Computed values

r2SCAN+rVV10 predicts that the band of the C-H stretch of CH bonded to two C and Mo (one mode per cell) at the reacting site before the step C5H5* + H* → CpH (earlier: CpH dissociates at a bond to H) on pristine Mo(110) (supercell cross-section 1.1 nm²) has an avg. bond length (stretching bonds) of 1.082 Å and a bond-parallel Cartesian force constant k_∥ between the two bonded atoms of 33.5 eV/Å².
transition-state theory on HSE06-D3(BJ)//r2SCAN+rVV10 gives the reaction O-P(NMe2)2* + H2O → O-P(NMe2)(OH)* + HNMe2 (co-reactant's ligand exchange; following O-H* + P(NMe2)3 → O-P(NMe2)2* + HNMe2; the grafted P is bonded to one O of the surface) on (101)-oriented alpha-cristobalite SiO₂ with a silanol number of 4.9 OH/nm2 (all single silanols) (slab area 1.63 nm² per cell) (remark: r2SCAN+rVV10 missed its lab check on barriers; a higher saddle may lie on the way; a lower path may exist) a base-10 logarithm of the forward reaction rate constant (s⁻¹) from the adsorbed complex at 300 °C of -2.3 and a base-10 logarithm of the forward reaction rate constant (s⁻¹) from the adsorbed complex at 400 °C of 0.1.
PBEsol on r2SCAN geometries gives Ti interstitial in a-AlN (net charge 0, mean of per-cell minimum-energy sites) (remark: not checked against measurements; a learned potential made the glass; this method may prefer other sites) an E_sol (ref. bulk Ti) of 0.81 eV and a solution energy relative to a free titanium atom of -5.01 eV.
G0W0@ωB97X-D3(BJ)//ωB97X-D3(BJ) predicts that gaseous Ru(C4H6)(CO) (name: (butadiene)(carbonyl)ruthenium) (remark: not checked against measurements) has a binding energy of the occupied level numbered 7 from the HOMO, degenerate sets counted once of 13.4 eV, a binding energy of the occupied level numbered 8 from the HOMO, degenerate sets counted once of 13.9 eV, a binding energy of the occupied level numbered 9 from the HOMO, degenerate sets counted once of 14.6 eV, a binding energy of the occupied level numbered 10 from the HOMO, degenerate sets counted once of 15.1 eV, a binding energy of the occupied level numbered 11 from the HOMO, degenerate sets counted once of 16.9 eV and a binding energy of the occupied level numbered 12 from the HOMO, degenerate sets counted once of 17.8 eV.
ωB97X-D3(BJ) gives the gas-phase formation of Sc(PH₂)Cl₂ and HCl from ScCl₃ and PH₃ by protonolysis a ΔS of reaction at 1 bar and 298 K of 20.8 J/(mol K) and a zero-point energy correction to the reaction enthalpy of -7.2 kJ/mol.
r2SCAN+rVV10 gives a Cl atom (bonded to 3 Nb of the surface) of the adsorbed product of the step MoCl5 → MoCl4* + Cl* on bare Nb(110) surface (surface coverage 0.81 nm⁻²) (remark: the product may have lower forms) a minimum Cl–Nb bond distance to the substrate of 2.57 Å, a largest Cl(adsorbate)–Nb(surface) bond distance of 2.64 Å and a height h above the top non-H atom of the adsorbate-free slab of 2.0 Å.
r2SCAN on HSE06 geometries gives Ti on the Hf site neighboring F on the O site in hafnium oxide (HfO₂) [Pca2₁] (charge -1, spin 1, on the O site with 3 Hf at a mean 2.10 Å, about C1 symmetry, nucleus: Hf with 7 O at 2.06 to 2.22 Å, 3.37 Å from the atom with the most spin) (remark: the electron may be partly the host's own) a local spin population from Voronoi analysis of 0.014 electrons.
RPBE predicts that one Re atom adsorbed on bare β-Mo₂N-type tetragonal W₂N(001) (remark: the same calculation in r2SCAN+rVV10 missed its lab check on barriers; the adatom is only metastable, as it can enter the surface; the adatom is metastable, as it's lower once it enters or rearranges the surface; functionals disagree on its spin; the surface is metastable, as it has a lower form) has an adatom migration barrier for hopping in the most favorable direction of 1.319 eV.
r2SCAN ΔSCF predicts that an O atom (neighbours Ga at 1.83 Å (which has 4 O), Ga at 1.87 Å (4 O), Zn at 1.97 Å (4 O); 2.84 Å from the defect) at an O vacancy holding one H (charge +1; as H on metal; the missing O was bonded to 3 Ga; nearest metals Ga at 1.8 Å, Ga at 1.9 Å, Ga at 2.9 Å, Ga at 3.5 Å and Zn at 3.5 Å) in amorphous Ga-Zn oxide (Ga:Zn = 2:1) (remark: not checked against measurements; a learned potential made the glass; without the cell's charged background, about 0.2 eV higher per unit of positive charge) has a ΔBE(O 1s) relative to the O mean in the defect-free film of 0.48 eV.
RPBE//r2SCAN+rVV10 predicts that the ligand transfer F* + SOCl2 → Cl* + SOFCl, which hands Cl to a top Al atom (originally bonded to 4 F and 2 O) on amorphous AlOF (1.39 nm² cell) (remark: r2SCAN+rVV10 missed its lab check on barriers; a higher saddle may lie on the way; a lower path may exist; includes a rearrangement after desorption; one site of one small amorphous model; the barrier may be largely the molecule's release from another site; the starting site has a lower form) has an overall barrier including desorption (largest rise from any state to a later one) of 1.53 eV.
DFT (r2SCAN) gives an O atom (bonded to 2 Ga and 1 Zn at 1.82 to 1.99 Å) in amorphous gallium zinc oxide with an atomic Ga:Zn ratio of 1:1 (defect-free, melt-quenched sample 8) (remark: such values missed their lab check; a learned potential made the glass; the sign means little, as η is near 1) a ¹⁷O C_Q of 3.66 MHz and a η_Q of 0.98.
transition-state theory on HSE06-D3(BJ)//r2SCAN+rVV10 with a ωB97M-V cluster correction predicts that the etch step (*Si)GeF3 + HF(g) + H2O(g) → *SiH + GeF4(g) + H2O(g) (HF breaking the last Ge-Si back bond, with H2O as the proton's relay; once the site has reacted with 2 HF) on Si₀.₅Ge₀.₅(100)-(2×1):H (one H per dimer atom) (at the Ge atom initially coordinated to three F at 1.73, 1.75 and 1.75 Å and one Si at 2.39 Å, breaking the 2.39 Å bond, 1.22 nm² supercell) (remark: r2SCAN+rVV10 missed its lab check on barriers; a lower path may exist; one random arrangement of the alloy) has a log10 k (k in s⁻¹, reaction from the adsorbed state, 25 °C) of -32.9, a log10 k (k in s⁻¹, reaction from the adsorbed state, 250 °C) of -14.2 and a log10 k (k in s⁻¹, reaction from the adsorbed state, 600 °C) of -4.3.
harmonic transition-state theory on r2SCAN+rVV10//rev-vdW-DF2 predicts that the TaBr* → Ta* + Br* step on Al-terminated Al₃Ta(110) carrying a preadsorbed aluminum density of 6.5 per nm² (cell cross-section 1.4 nm^2) (remark: the same calculation in rev-vdW-DF2 missed its lab check on clean surfaces' barriers; an adsorbed state may be short-lived; the barrier may be too high, as the path starts above the reactants' lowest state; the surface itself rearranges) has a log10 k_b (s⁻¹ per site, unit coverages) at 300 °C of 10.1.
PBEsol ΔSCF on r2SCAN geometries predicts that a Mo monovacancy neighboring Cl on the S site in 2H-molybdenum disulfide [P6₃/mmc] (2H polytype, at the measured lattice, charge -3, atom: Mo with 5 S at 2.34 to 2.40 Å and 1 Cl at 2.45 Å, 2.5 Å from the defect) (remark: such values missed their lab check, which had only other elements) has a Mo 3d core-level shift relative to the perfect crystal of -1.19 eV.
hybrid DFT (HSE06) predicts that P on Si's site next to a vacancy of C in 4H-SiC [P63mc] (on the hexagonal site of Si and the quasi-cubic site of C, net spin 1 μB at charge 0 and 0 μB at charge -1) has an offset ΔQ of the potential energy curve minima for charge states 0 and -1 of 2.13 amu^½ Å and a max. atomic displacement, 0/-1 of 0.29 Å.
harmonic transition-state theory on optB88-vdW//rev-vdW-DF2 predicts that the Ti(CH₃)₂* fragmentation step giving Ti(CH₃)* + CH₃* on a Ti₅Si₃(0001) slab with an Si/Ti mixed termination (remark: the same calculation in rev-vdW-DF2 missed its lab check on barriers; the program warned about an electronic state) has a log10 of the forward rate constant in s⁻¹ at 200 °C of 6.0, a log10 of the forward rate constant in s⁻¹ at 300 °C of 7.1, a log10 of the forward rate constant in s⁻¹ at 400 °C of 7.9 and a log10 k_b (s⁻¹ per site, unit coverages) at 300 °C of 3.2.